LiPd₂Al₄ in R3̄m was studied in r2SCAN, where its wavelength of the dip in reflectivity equals 500 nm and its reflectivity at the dip wavelength equals 21 %. Lu₂CrH₆ in Fm3̄m was studied in r2SCAN, where its energy separation between the two highest valence bands equals 0.00 eV.